First-principles data

formula; symmetry; case; theory; result
Ga6BSi2; P-62m; -; r²SCAN; E_form 0.44 eV atom⁻¹
TaIrTe4; Pmn21; -2% biaxial strain in the (001) plane; r2SCAN+D3(BJ); average volume per atom 26.0 Å³/atom
TiPbLi2O4; I-4m2; -; GGA-PBEsol; calculated band gap 0.27 eV
InGaAl2N4; Cm; -1.6% biaxial strain in the (001) plane; GGA-PBE; "longest Al bond length in the first coordination shell 1.962 angstrom; ε⊥ (normal to the (001) plane) 1.214 %"